Simulation summary

| compound | space group | system | functional | result |
|---|---|---|---|---|
| TaWN2 | Pmm2 | +1.5% biaxial strain in the (001) plane, other dimensions held | DFT-r2SCAN | nearest-neighbor distance averaged over all atoms 2.219 Å; minimum first-shell coordination distance d_min of W 2.214 Å; longest center-to-vertex distance in the W coordination polyhedron 2.244 Å |
| K5PH2 | P4/mmm, no. 123 | - | PBE+D3(BJ) | enthalpy of formation -0.2 eV per atom |